Calculated properties

formula, symmetry, case, functional, remark, frequency at which the cumulative κL reaches 50% of its total [THz], cutoff phonon mean free path for 50% accumulation of κ_lat [nm]
4H-SiC, P63mc, "Fe on Si's site, 4H polytype, hexagonal (h) Si site, charge +2, 2 unpaired electrons, no free-carrier scattering, 1e20 defects/cm³, 300 K, relaxation-time approximation", HSE06 (partly with r2SCAN force constants) + T-matrix and Boltzmann transport, "the same calculation in r2SCAN missed its lab check on dopants that give free carriers; the defect's scattering is probably a little low; leaves out scattering by the defect's spin or reorientation; from a small supercell, whose images affect the defect strongly", 2.7, 1400
MgO, -, "palladium substituting for magnesium, neutral charge state, spin moment 2 μB, defect density 1×10²⁰ cm⁻³, within the RTA at 300 K", HSE06 (partly with r2SCAN force constants) + T-matrix and Boltzmann transport, the same calculation in r2SCAN missed its lab check; leaves out scattering by the defect's spin or reorientation, 6.7, 24